Within DFT-PBEsol, the solute Sn on the (111) surface of Co (Fm-3m) (unreconstructed, with the B step (close-packed, with a triangular microfacet), on the vicinal (332) surface with terraces 11.3 Å wide, one Sn per 7.3 Å of step, with Sn in place of a step-edge Co atom) (remark: converged only to about 0.04 eV) is found to have a work-function shift Δφ with respect to the clean surface of 0.00 eV.

Within DFT-PBEsol, the solute Ag on the (111) surface of Al (Fm-3m) (unreconstructed, with the B step (close-packed, with a triangular microfacet), on the vicinal (332) surface with terraces 13.1 Å wide, one Ag per 8.5 Å of step, with Ag in place of a top-layer Al atom at the step's foot) (remark: converged only to about 0.04 eV) is found to have a work-function shift Δφ with respect to the clean surface of -0.02 eV.

Adsorbed atomic P on the (111) surface of Cu (Fm-3m) (unreconstructed, with the A step (close-packed, with a square microfacet), on the vicinal (557) surface with terraces 12.4 Å wide, one P per 7.6 Å of step, with P in the terrace's middle, in an fcc hollow, bonded to 3 Cu of the terrace) was studied in DFT-PBEsol (remark: converged only to about 0.04 eV), where its work-function shift Δφ with respect to the clean surface equals 0.16 eV.

Atomic P_ads on the (0001) face of Ru (P6<sub>3</sub>/mmc) (close-packed A step with fourfold microfacet, stepped (01-19) without reconstruction (A and B steps alternate, average terrace width 10.5 Å), P* in a terrace-center hcp hollow, 3-fold coordinated by terrace Ru, 8.1 Å of step per P*) was studied in DFT-PBEsol (remark: converged only to about 0.04 eV), where its work-function shift Δφ with respect to the clean surface equals 0.02 eV.

Adsorbed atomic F on the (110) surface of RuAl (Pm-3m) (unreconstructed, with the step along [1-11], on the vicinal (5 4 -1) surface with terraces 10.9 Å wide, one F per 10.3 Å of step, with F in the terrace's middle, bonded to 2 Al of the terrace and 1 Ru of the terrace) was studied in DFT-PBEsol (remark: converged only to about 0.04 eV), where its work-function shift Δφ with respect to the clean surface equals 0.03 eV.